First-principles data

DFT (LDA) gives Ag8Ni(1 1 0) surface [No. 139] (slab thickness = 12.0 Å) an E_vac − EF of 4.6 eV.
DFT-HSE06 predicts that a neutral Al vacancy (V_Al) (site 6 of 8) in ordered AlP0.125As0.625Sb0.25 [No. 6] (supercell size: 64 atoms) has a calculated widest band gap in the vicinity of the Fermi level of 1.123 eV and a calculated energy gap between occupied and unoccupied states of 0.000 eV.
mBEEF predicts that a neutral native Ag interstitial (Ag_i) in VAg3Se4 [No. 215] (supercell size: 32 atoms) has a total magnetic moment per cell of 1 μ_B and a largest local spin magnetic moment μ_spin of 0.634 μ_B.
DFT (LDA) gives ordered Sn1.5Ge2.5C [No. 44] a density of states within about 0.4 eV of the Fermi energy of 0.196 states/eV per atom.